Calculated properties

[GGA-PBEsol] LaY3Au4Ge4 in C2/m (remark: doubtful: the cell and its end members may not have kept one structure): formation energy referenced to the P63/mmc phases of LaAuGe and YAuGe = -0.446 meV/atom